Computed values

With scalar-relativistic r2SCAN, we obtain for an isolated pair of neutral K and Co atoms (lowest electronic state found, relative to the separate atoms) (remark: not checked against measurements; r2SCAN's free Co atom has a configuration that isn't the lowest in CCSD(T)) an interaction energy at a separation of 0.8 Å of 164.0 eV, an interaction energy at a separation of 0.9 Å of 98.70 eV, an interaction energy at a separation of 1 Å of 61.47 eV, an interaction energy at a separation of 1.1 Å of 38.74 eV, an interaction energy at a separation of 1.2 Å of 24.27 eV and an interaction energy at a separation of 1.3 Å of 15.05 eV. Calculations on a pair of neutral Se and Zr atoms in vacuum (lowest electronic state found, relative to the separate atoms) with scalar-relativistic LDA (remark: not checked against measurements) yield an interaction energy at a separation of 0.7 Å of 645.7 eV, an interaction energy at a separation of 0.8 Å of 395.1 eV, an interaction energy at a separation of 0.9 Å of 252.8 eV, an interaction energy at a separation of 1 Å of 164.7 eV, an interaction energy at a separation of 1.1 Å of 107.7 eV and an interaction energy at a separation of 1.2 Å of 70.20 eV. With scalar-relativistic CCSD(T), we obtain for a pair of neutral S and Sn atoms in vacuum (lowest electronic state found, relative to the separate atoms) (remark: not checked against measurements) an interaction energy at a separation of 1.2 Å of 54.23 eV, an interaction energy at a separation of 1.3 Å of 35.17 eV, an interaction energy at a separation of 1.4 Å of 21.79 eV, an interaction energy at a separation of 1.5 Å of 12.39 eV, an interaction energy at a separation of 1.6 Å of 5.892 eV and an interaction energy at a separation of 1.8 Å of -1.369 eV. With scalar-relativistic LDA, we obtain for an isolated pair of neutral Kr and Os atoms (lowest electronic state found, relative to the separate atoms) (remark: not checked against measurements; lacks spin-orbit coupling, which matters here) an interaction energy at a separation of 3 Å of -0.115 eV and an interaction energy at a separation of 3.25 Å of -0.115 eV. Calculations on a pair of neutral Br and Rh atoms in vacuum (lowest electronic state found, relative to the separate atoms) with scalar-relativistic r2SCAN (remark: not checked against measurements) yield an interaction energy at a separation of 0.3 Å of 9667.4 eV, an interaction energy at a separation of 0.45 Å of 3266.2 eV, an interaction energy at a separation of 0.5 Å of 2322.7 eV, an interaction energy at a separation of 0.6 Å of 1263.8 eV, an interaction energy at a separation of 0.7 Å of 748.4 eV and an interaction energy at a separation of 0.8 Å of 462.6 eV. Calculations on a pair of neutral Be and Cs atoms in vacuum (lowest electronic state found, relative to the separate atoms) with scalar-relativistic CCSD(T) (remark: not checked against measurements) yield an interaction energy at a separation of 0.125 Å of 10003.0 eV, an interaction energy at a separation of 0.15 Å of 7310.6 eV, an interaction energy at a separation of 0.2 Å of 4297.0 eV, an interaction energy at a separation of 0.25 Å of 2697.6 eV, an interaction energy at a separation of 0.3 Å of 1786.2 eV and an interaction energy at a separation of 0.35 Å of 1245.8 eV. Calculations on a pair of neutral B and Zn atoms in vacuum (lowest electronic state found, relative to the separate atoms) with scalar-relativistic LDA (remark: not checked against measurements) yield an interaction energy at a separation of 1.4 Å of 3.451 eV, an interaction energy at a separation of 1.5 Å of 1.782 eV, an interaction energy at a separation of 1.6 Å of 0.571 eV, an interaction energy at a separation of 1.8 Å of -0.656 eV and an interaction energy at a separation of 2 Å of -1.029 eV. With scalar-relativistic r2SCAN, we obtain for an isolated pair of neutral Y and In atoms (lowest electronic state found, relative to the separate atoms) (remark: not checked against measurements) an interaction energy at a separation of 0.7 Å of 959.2 eV, an interaction energy at a separation of 0.8 Å of 574.7 eV, an interaction energy at a separation of 0.9 Å of 351.9 eV, an interaction energy at a separation of 1 Å of 223.9 eV, an interaction energy at a separation of 1.1 Å of 147.4 eV and an interaction energy at a separation of 1.2 Å of 99.41 eV. With scalar-relativistic CCSD(T), we obtain for a pair of neutral Ne and Hf atoms in vacuum (lowest electronic state found, relative to the separate atoms) (remark: not checked against measurements; lacks spin-orbit coupling, which matters here) an interaction energy at a separation of 2.8 Å of 0.200 eV, an interaction energy at a separation of 3 Å of 0.123 eV and an interaction energy at a separation of 3.25 Å of 0.063 eV. Calculations on an isolated pair of neutral O and La atoms (lowest electronic state found, relative to the separate atoms) with scalar-relativistic r2SCAN (remark: not checked against measurements) yield an interaction energy at a separation of 0.6 Å of 490.1 eV and an interaction energy at a separation of 0.7 Å of 297.7 eV. Calculations on an isolated pair of neutral Cr and Pt atoms (lowest electronic state found, relative to the separate atoms) with scalar-relativistic r2SCAN (remark: not checked against measurements) yield an interaction energy at a separation of 0.7 Å of 717.1 eV, an interaction energy at a separation of 0.8 Å of 408.2 eV and an interaction energy at a separation of 0.9 Å of 240.1 eV. Calculations on a pair of neutral K and Nb atoms in vacuum (lowest electronic state found, relative to the separate atoms) with scalar-relativistic MP2 (remark: not checked against measurements) yield an interaction energy at a separation of 1.4 Å of 26.03 eV, an interaction energy at a separation of 1.5 Å of 17.53 eV, an interaction energy at a separation of 1.6 Å of 11.78 eV and an interaction energy at a separation of 1.8 Å of 5.331 eV. Calculations on a pair of neutral K and Cd atoms in vacuum (lowest electronic state found, relative to the separate atoms) with scalar-relativistic ωB97M-V (remark: not checked against measurements) yield an interaction energy at a separation of 0.25 Å of 9513.1 eV, an interaction energy at a separation of 0.3 Å of 6353.2 eV, an interaction energy at a separation of 0.35 Å of 4298.7 eV, an interaction energy at a separation of 0.4 Å of 3012.0 eV, an interaction energy at a separation of 0.45 Å of 2182.6 eV and an interaction energy at a separation of 0.5 Å of 1623.8 eV. Calculations on a pair of neutral Kr and La atoms in vacuum (lowest electronic state found, relative to the separate atoms) with scalar-relativistic ωB97M-V (remark: not checked against measurements) yield an interaction energy at a separation of 0.35 Å of 7930.1 eV, an interaction energy at a separation of 0.4 Å of 5420.7 eV, an interaction energy at a separation of 0.45 Å of 3851.3 eV, an interaction energy at a separation of 0.5 Å of 2839.7 eV, an interaction energy at a separation of 0.6 Å of 1648.5 eV and an interaction energy at a separation of 0.7 Å of 976.7 eV. With scalar-relativistic r2SCAN, we obtain for an isolated pair of neutral Sb and Hf atoms (lowest electronic state found, relative to the separate atoms) (remark: not checked against measurements) an interaction energy at a separation of 0.4 Å of 8100.9 eV, an interaction energy at a separation of 0.45 Å of 5572.2 eV, an interaction energy at a separation of 0.5 Å of 3949.7 eV, an interaction energy at a separation of 0.6 Å of 2141.6 eV, an interaction energy at a separation of 0.7 Å of 1224.4 eV and an interaction energy at a separation of 0.8 Å of 720.4 eV. Calculations on a pair of neutral Ca and Mn atoms in vacuum (lowest electronic state found, relative to the separate atoms) with scalar-relativistic ωB97M-V (remark: not checked against measurements) yield an interaction energy at a separation of 0.2 Å of 9480.6 eV, an interaction energy at a separation of 0.25 Å of 5916.6 eV, an interaction energy at a separation of 0.3 Å of 3839.4 eV, an interaction energy at a separation of 0.35 Å of 2571.8 eV, an interaction energy at a separation of 0.4 Å of 1789.0 eV and an interaction energy at a separation of 0.45 Å of 1292.8 eV.